Computed values

## film of TiSi₂ (010) [Fddd] on AgYTe₂ (101) [P4̄2₁m]
r2SCAN+rVV10 with HSE06 band edges results
remark: this method failed a lab check: a barrier's change between two metals on one substrate
electron barrier: 0.682 eV
hole barrier: 0.755 eV

## film of Nb (110) [Im3̄m] on PbZrO₃ (100) [Pbam]
r2SCAN+rVV10 with HSE06 band edges results
remark: this method failed a lab check: a barrier's change between two metals on one substrate
electron barrier: 1.60 eV
hole barrier: 1.94 eV

## ZnAl₂Se₄ (100) [I4̄]/Ge (100) [Fd3̄m] heterojunction
r2SCAN+rVV10 with HSE06 band edges results
valence offset (film less substrate): -1.66 eV
conduction offset (film less substrate): 0.899 eV

## film of Ni₃Sn₄ (001) [C2/m] on PbTiO₃ (100) [Pm3̄m]
r2SCAN+rVV10 with HSE06 band edges results
remark: this method failed a lab check: a barrier's change between two metals on one substrate
electron barrier: 0.258 eV
hole barrier: 2.45 eV

## Sr2YTaO6 in P21/c
r²SCAN results
energy of formation: -3.47 eV/atom

## film of LaSn₃ (110) [Pm3̄m] on AlAs (110) [F4̄3m]
r2SCAN+rVV10 with HSE06 band edges results
remark: this method failed a lab check: a barrier's change between two metals on one substrate
electron barrier: 0.920 eV
hole barrier: 1.06 eV

## AlAs (111)A [F4̄3m]/InP (111)B [F4̄3m] interface, coincidence cell 3
r2SCAN+rVV10 results
work of separation: 2.61 J/m²
shortest distance across: 2.36 Å
interface dipole: -0.436 eV

## HfO₂ (110) [Pca2₁]/Lu₂O₃ (110) [Ia3̄] interface
r2SCAN+rVV10 results
work of separation: 3.43 J/m²
shortest distance across: 2.06 Å
interface dipole: 1.03 eV

## Sn(100) on TiO2(101) (anatase structure)
r2SCAN+rVV10 with HSE06 band edges results
electron barrier: 0.194 eV

## RbCaF₃ (100) [Pm3̄m]/NiF₂ (100) [P4₂/mnm] heterojunction, coincidence cell 3
r2SCAN+rVV10 with HSE06 band edges results
valence offset (film less substrate): -1.75 eV
conduction offset (film less substrate): 0.974 eV

## Y2Hf2O5Se2 in I4/mmm
r2SCAN+rVV10 results
density: 6.83 g/cm³
energy above competing phases: 44 meV/atom
cohesive energy: 7.14 eV/atom

## Na (110) [Im3̄m]/KErTe₂ (101̄1) [R3̄m] interface
r2SCAN+rVV10 results
remark: this method failed a lab check: work of separation
work of separation: 0.367 J/m²

## Pd (001) on an Al₂O₃ (100) (β-gallia structure) substrate
r2SCAN+rVV10 results
remark: this method failed a lab check: a work of adhesion's change between two substrates
work of separation: 0.860 J/m²
work of adhesion (at most twice the metal's surface energy): 0.865 J/m²
contact angle: 126 degrees
experiment: Pd on Al2O3 (α): work of adhesion 1.52 J/m² ((0001) face, liquid metal, in vacuum, sessile drop contact angle)

## P42/mnm NiF2(100) on F-43m GaP(110)
r2SCAN+rVV10 results
work of separation: 0.923 J/m²
shortest distance across: 1.91 Å
interface dipole: 0.401 eV

## single-layer MoSe₂ in contact with AuIn₂ (111)
r2SCAN+rVV10 results
unrelaxed work of separation: 0.441 J/m²
spacing: 2.89 Å
work function of the contact: 4.20 eV
change of vacuum level on adding the sheet: 0.260 eV

## Ni₃Se₂ (101̄1) [R32]/BaAgSb (0001) [P6₃/mmc] interface, coincidence cell 2
r2SCAN+rVV10 results
shortest distance across: 2.86 Å
interface dipole: 3.07 eV

## SrSn (111) [Cmcm]/TiN (100) [Fm3̄m] interface, coincidence cell 2
r2SCAN+rVV10 results
work of separation: 0.836 J/m²
shortest distance across: 2.76 Å
contact potential: 0.632 eV

## P63/mmc SrIn2P2(0001) on P-3m1 BaMg2Sb2(0001)
r2SCAN+rVV10 results
work of separation: 0.995 J/m²
shortest distance across: 2.84 Å
interface dipole: 0.802 eV

## HgI₂ (001) [P4₂/nmc]/Al₂O₃ (011̄2) [R3̄c] heterojunction
r2SCAN+rVV10 with HSE06 band edges results
valence offset (film less substrate): 1.75 eV
conduction offset (film less substrate): -4.68 eV

## Rh(001) on Li2O(110) (antifluorite structure)
r2SCAN+rVV10 results
remark: this method failed a lab check: a work of adhesion's change between two substrates
work of separation: 1.66 J/m²
work of adhesion (at most twice the metal's surface energy): 1.66 J/m²
contact angle: 117 degrees

## P63mc GaN(0001)A on P63/mmc MoSe2(0001)
r2SCAN+rVV10 results
work of separation: 0.629 J/m²
shortest distance across: 2.77 Å
interface dipole: 0.228 eV

## bilayer with SnSb₂Te₄ on top of HfNBr
r2SCAN+rVV10 with HSE06 band edges results
remark: this method failed a lab check: barrier for holes
hole barrier from the lower sheet into the upper: -2.05 eV

## Al (100) [Fm3̄m]/V (100) [Im3̄m] interface
r2SCAN+rVV10 results
work of separation: 3.84 J/m²
shortest distance across: 2.54 Å
contact potential: 0.555 eV

## bilayer with BN on top of WTeS
r2SCAN+rVV10 results
binding energy: 17.4 meV/Å²
spacing: 3.40 Å
interface dipole: -0.146 eV